DFT results

BiNiO₃ (space group Pnma) by r2SCAN meta-GGA => bulk modulus 139 GPa